Mg2BeP2 (P3m1) / HSE06 / volume 17.7 Å³/atom
Li₄Mg₁₂Al₄SiAs₁₂ (I23) / HSE06 / volume 19.9 Å³/atom
AuGaO₂ (R-3m) / HSE06 / volume 12.0 Å³/atom
YAsO₃ (Pna2₁) / r2SCAN+rVV10 / volume 13.6 Å³/atom